First-principles data

| Crystal | Space group | System | Method | Remark | Result |
|---|---|---|---|---|---|
| tricesium monoxide (Cs3O) | P63/mcm | - | r2SCAN+rVV10 | - | states at Fermi level 0.29 per eV per atom; unenhanced Sommerfeld coefficient 2.76 mJ/(mol K²) |
| AuGaLa4O | Cmcm | 197Au Mössbauer spectrum | r2SCAN | - | quadrupole splitting (Au) 5.01 mm/s; field gradient Vzz (Au) 47.2 ×10²¹ V/m²; field gradient's asymmetry (Au) 0.02 |
| GaGe2La5 | I4/mcm | - | r2SCAN | - | electrons per atom (filled shells, Ga 4p) 2.3; band centre from the Fermi level (filled shells, Ga 4p) -1.10 eV; electrons per atom (filled shells, Ge 4s) 1.3; band centre from the Fermi level (filled shells, Ge 4s) -8.03 eV; electrons per atom (filled shells, Ge 4p) 2.8; band centre from the Fermi level (filled shells, Ge 4p) -1.99 eV |
| Ni4RhTi | P6/mmm | - | r2SCAN + SOC | - | magnetic anisotropy constant 0.32 MJ/m³; magnetic anisotropy energy 0.035 meV per magnetic atom; magnetic anisotropy field 3.2 T; magnetic hardness parameter 2.52; bound on the energy product 12 kJ/m³ |
| yttrium borohydride monoammoniate | Cmc21 | holes | r2SCAN + SOC | - | highest power factor over relaxation time (600 K) 26 ×10¹⁰ W/(m K² s); highest power factor over relaxation time (900 K) 30 ×10¹⁰ W/(m K² s) |
| FeGa12Mn | Pm | - | r2SCAN | - | states at Fermi level 0.40 per eV per atom; unenhanced Sommerfeld coefficient 13.0 mJ/(mol K²) |
| a-Ti0.9Sn0.1O2 on a GaN substrate | - | - | r2SCAN with hybrid band edges | a learned potential made the glass; this method failed a lab check: barrier for electrons | electron barrier 0.452 eV |
| monazite-type lanthanum orthovanadate | - | Va_O center, crystallographic site 4e at (0.39, 0.22, 0.12), synthesis conditions most favoring the defect | r2SCAN with HSE06 band edges | further charges may be stable | formation energy with Fermi level at valence band top (charge 0) 1.56 eV |
| Cd2O3Zn | Imm2 | Vac_O center, Wyckoff position 2b at (0, 0.5, 0.72), most favourable chemical potential limit for the defect | r2SCAN with HSE06 band edges | further charges may be stable | formation energy with Fermi level at valence band top (charge +1) -0.85 eV; formation energy with Fermi level at valence band top (charge 0) 0.40 eV |
| red copper oxide | P21/m | electrons | HSE06 + SOC | - | Seebeck coefficient at 900 K (doping 1e+20 per cm³) -79 μV/K |
| AuBr8Mn2 | C2/m | - | r2SCAN+U+rVV10 | - | field gradient Vzz (Au) 4.03 ×10²¹ V/m²; field gradient's asymmetry (Au) 0.08 |
| Au2Mg4Pd3 | C2/m | - | r2SCAN | - | field gradient Vzz (Au) 13.5 ×10²¹ V/m²; field gradient's asymmetry (Au) 0.53; quadrupole coupling size (Au) 179 MHz; highest NQR line (Au) 93.5 MHz |